## MoTa5 (P-3m1)
hybrid DFT (HSE06) results
remark: doubtful: it includes the strain energy of another functional's geometry
formation enthalpy: -0.06 eV/atom

## MgCs2Cl4 (I4/mmm)
DFT-PBEsol results
formation enthalpy: -2.03 eV/atom

## Rh3Pt12Cu (P4/mmm)
WC results
remark: doubtful: it includes the strain energy of another functional's geometry
formation enthalpy: -0.02 eV/atom

## Ir6Hf2B (Fm-3m)
LAK results
remark: doubtful: it includes the strain energy of another functional's geometry
formation enthalpy: -0.95 eV/atom

## IrSr (Pnma)
optB88-vdW results
remark: doubtful: it includes the strain energy of another functional's geometry
formation enthalpy: -0.33 eV/atom

## Cs2ZnSnTe2Se2 (C2)
hybrid DFT (HSE06) results
formation enthalpy: -0.84 eV/atom

## Sc2SiO5 (I41/amd)
DFT (LDA) results
remark: doubtful: it includes the strain energy of another functional's geometry
formation enthalpy: -3.56 eV/atom

## InSc8S4 (I4/m)
DFT (r2SCAN) results
formation enthalpy: -1.38 eV/atom